First-principles data

La3NbPd12 in P4/mmm / r²SCAN / elastic stiffness constant C11: 206 GPa / elastic stiffness constant C12: 98.3 GPa / elastic stiffness constant C13: 99.6 GPa / elastic stiffness constant C33: 198 GPa / elastic stiffness constant C44: 57.5 GPa / elastic stiffness constant C66: 63.1 GPa
BaAgIn2Ge in I4mm / r²SCAN / N_5d(EF) of Ba in states/(eV·Ba atom): 0.26 / N_4d(EF) of Ag in states/(eV·Ag atom): 0.032 / N_5s(EF) of In in states/(eV·In atom): 0.054 / N_5p(EF) of In in states/(eV·In atom): 0.22 / N_4s(EF) of Ge in states/(eV·Ge atom): 0.009 / N_4p(EF) of Ge in states/(eV·Ge atom): 0.16
PtAg2Au4 in C2/m / r²SCAN / Pt 5d PDOS per atom integrated over occupied states: 9.2 / barycentre of the filled part of the Pt 5d band referenced to the Fermi energy: -2.46 eV / Ag 4d PDOS per atom integrated over occupied states: 9.9 / barycentre of the filled part of the Ag 4d band referenced to the Fermi energy: -4.46 eV / Au 5d PDOS per atom integrated over occupied states: 9.8 / barycentre of the filled part of the Au 5d band referenced to the Fermi energy: -4.19 eV
La3In4Al2 in C2/m / r²SCAN / unscreened Drude ħω_p: 2.82 eV / minimum Drude plasma frequency over polarization directions: 2.64 eV / lowest plasmon energy: 12.38 eV / plasmonic FOM (−Re ε/Im ε) at 633 nm: 0.20 / fraction of incident sunlight absorbed by an opaque specimen: 43 % / visible light transmittance of a 10 nm film: 26 %
Ba7Pt(BO3)6 in R-3 / r²SCAN / B0: 72 GPa
La4Rh in Pm / r²SCAN / average Bader charge of La: 0.49 e / average Bader charge of Rh: -1.95 e
Mg9In2Al in P4/mmm / r²SCAN / B0: 46 GPa
La3RuIn in P63/mmc / r²SCAN / elastic stiffness constant C11: 76.2 GPa / elastic stiffness constant C12: 25.2 GPa / elastic stiffness constant C13: 23.1 GPa / elastic stiffness constant C33: 89.3 GPa / elastic stiffness constant C44: 23.4 GPa